First-principles data

methylated a-SiO2 (SiOCH model) with 2.8 Si-CH3 and 1.4 OH per nm², reaction O-H* + Hf(NMe2)4 → O-Hf(NMe2)3* + HNMe2 (Hf(NMe2)4 = tetrakis(dimethylamido)hafnium), surface cell area 1.45 nm², p = 10 Pa
functional: transition-state theory on r²SCAN+rVV10
remark: not checked against measurements; an upper limit; one patch of a glass that a learned potential made; the slab may have a lower form
Arrhenius desorption energy E_des of the gaseous product, T = 250 °C: 0.69 eV
lg(A/s⁻¹), desorption of the gaseous product, T = 250 °C: 17.7
log10 of the first-order rate constant for desorption of the gaseous product in s⁻¹ at 250 °C: 11.0